Calculated properties

HSE06 gives a Mg–N defect pair (Mg_{Si}–N_{O}) in α-quartz silicon(IV) oxide (charge-state-specific ground-state geometry) (remark: the supercell may bias an open shell's anisotropy; depends on the cell's size; its two charges lie on unlike sites or axes; it may have changed its form; not checked against measurements) an ε(+1/0) − E_VBM at +2% biaxial (001) strain of 2.667 eV.